Task: estimate the PBEsol+D3 result for CaMgSb (I4/mmm) (-3% uniaxial strain along [001]).
Answer: mean density of states in a window of roughly ±0.2 eV centred on EF 0.261 states/eV per atom

Task: estimate the LDA result for A15 V₃Au (-2% uniaxial strain along [110]).
Answer: mean density of states in a window of roughly ±0.2 eV centred on EF 1.774 states/eV per atom

Task: estimate the r2SCAN result for Ni3In (P63/mmc) (+4.5% biaxial strain in the (0001) plane).
Answer: mean density of states in a window of roughly ±0.2 eV centred on EF 0.802 states/eV per atom, spin polarisation of the electronic states near the Fermi level -46.77 % and maximum spin magnetic moment on a single atom 0.313 Bohr magnetons

Q: What does PBEsol give for MgRh₂CoC (P4/mmm)?
A: The elastic tensor component C13 is 112.8 GPa, the elastic tensor component C33 is 355.6 GPa, the elastic tensor component C44 is 92.54 GPa, the maximum spin magnetic moment on a single atom is 0.638 Bohr magnetons, the νH is 0.277 and the longitudinal sound speed in the polycrystalline material is 6.605 km s⁻¹.